RhCl₂(ads) on Cl-precovered Rh(211) with an Cl areal density of 3.7 × 10^14 cm⁻², 1.07 nm² cell by rev-vdW-DF2 → shortest Rh_ads–Rh_surf distance 2.55 Å, d(Cl_ads–Rh_surf), shortest 2.39 Å, longest intra-adsorbate Rh-Cl bond length 2.35 Å